Simulation summary

Calculations on antipolar o-Hf₀.₅Zr₀.₅O₂ (Pbca) with uncompensated V_O on 1.56% of O sites (εxx = εyy = +2% referred to the polar phase's (001) plane, this phase's own lowest-energy orientation, one SQS realization, Hf₁₆Zr₁₆O₆₃) with r2SCAN+rVV10 yield an average effective coordination number of Hf of 6.8, a mean bond length around Hf of 2.149 angstrom, an average effective coordination number of Zr of 6.6, a mean bond length around Zr of 2.159 angstrom, an average effective coordination number of O of 3.4 and a mean bond length around O of 2.152 angstrom.